DFT results

DD-r2SCANH gives an Ag-on-Cu substitution in CuNa5O2S in P4/mmm (1 of 4 replaced) a calculated largest gap near E_F of 4.388 eV and a calculated gap between the highest occupied and lowest unoccupied levels of 4.388 eV.

r2SCAN gives a H-on-O substitution in spinel Ni2GeO4 (1 of 16 replaced) a ΔE_sub of 3.85 eV.

PET-MAD-S 1.6+D3(BJ) (machine-learned potential) predicts that a two-dimensional crystal of CdCa2I6 in C2/m (thickness 1 layer) has a formation energy per atom of -1.66 eV/atom.

PBEsol gives a Zn-on-In substitution in Ga2InBAs4 in R3m (1 of 4 replaced) a ΔE_sub of -0.42 eV.